Simulation summary

| Formula | Theory | Remark | Result |
|---|---|---|---|
| reaction 1/2 [RhCl(PF3)2]2(g) + 1/6 SiH4(g) → Rh(s) + 2 PF3(g) + 1/6 SiCl2(g) + 2/3 HCl(g) | r²SCAN+rVV10//rev-vdW-DF2 | this method missed its lab check, putting depositions too far uphill | ΔG<sub>rxn</sub> (200 °C, each gas at 1 bar) -0.17 eV |
| deposition of MoSi<sub>2</sub>(s) from Mo(PF<sub>3</sub>)<sub>6</sub>(g) and 2 SiH<sub>3</sub>CH<sub>3</sub>(g), releasing 6 PF<sub>3</sub>(g), 2 H<sub>2</sub>(g) and 2 CH<sub>4</sub>(g) | r²SCAN+rVV10//rev-vdW-DF2 | this method missed its lab check, putting depositions too far uphill | ΔG<sub>rxn</sub> (200 °C, each gas at 1 bar) -3.24 eV; ΔG<sub>rxn</sub> (300 °C, each gas at 1 bar) -4.25 eV; ΔG<sub>rxn</sub> (400 °C, each gas at 1 bar) -5.24 eV |